DFT (r2SCAN) gives NiAl (CsCl structure) Σ3 (111)[1-10] STGB containing Mg substituted for Al (solute coverage of 3.52 nm⁻²) a closest Mg-Ni approach of 2.67 Å, a closest Mg-Al approach of 2.95 Å, a net atomic charge of the Mg solute from Bader analysis of 1.60 e and a normal expansion relative to the clean grain boundary of 0.10 Å.